First-principles data

* NiSbO2 in #20, +2% uniaxial strain along [100]: DFT (r2SCAN) DOS near E_F (about ±0.2 eV) 0.116 states/eV per atom, DOS spin polarization near E_F -60.69 %, maximum local spin moment 1.065 Bohr magnetons, strain energy per atom 1.379 meV per atom, tension-positive uniaxial stress 1.621 GPa
* Ti6In2O in #123: DFT (LDA) DOS near E_F (about ±0.2 eV) 1.228 states/eV per atom